{"formula": "LuFeB2", "sg": "#62", "case": "(101) slab", "xc": "r²SCAN", "surface energy σ [J m-2]": 2.00}